Simulation summary

Hf2Cd (I4/mmm), (001) surface, 20.6 Å film by r2SCAN+rVV10 => surface energy 2.93 J/m²
HfTiSi₂(100) slab (Pmn2₁, #31), 3.7 Å thick layer by DFT-PBE => surface energy 1.97 J/m²
InAlSb₂(112̄0) slab (R3m, #160), 9.0 Å thick layer by PET-OMat-S (machine-learned potential) => surface energy 0.41 J/m²
beta-Y₂Si₂O₇(110) slab (C2/m, #12), 16.3 Å thick layer by SevenNet-0+D3(BJ) (machine-learned potential) => surface energy 1.23 J/m²
CoNiGe₂(010) slab (Pmc2₁, #26), 11.9 Å thick layer by DFT-PBE => surface energy 1.77 J/m²
frohbergite (FeTe₂), (001) slab, 3.8 Å thick layer by DFT-r2SCAN (remark: doubtful: it includes the strain energy of another functional's geometry) => surface energy 0.83 J/m²
In₂PAs(112̄0) slab (R3m, #160), 10.7 Å thick layer by DFT-r2SCAN (remark: doubtful: it includes the strain energy of another functional's geometry) => surface energy 0.63 J/m²
zinc-blende AlP (F-43m), (110) surface, 3.8 Å film by MACE-MPA-0 (machine-learned potential) => surface energy 0.75 J/m²